First-principles data

| Formula | Method | Remark | Distance to the nearest N atom (at the easiest hop's saddle) [Å] | Height above the clean surface's outermost atom (at the easiest hop's saddle) [Å] | Bader charge (at the easiest hop's saddle) [e] | Magnitude of its Hirshfeld spin moment (at the easiest hop's saddle) [μB] |
|---|---|---|---|---|---|---|
| single Ta adatom on monolayer h-BN under 1.5% of biaxial tension | r2SCAN+rVV10 | functionals disagree on its spin | 2.35 | 2.17 | 0.32 | 2.44 |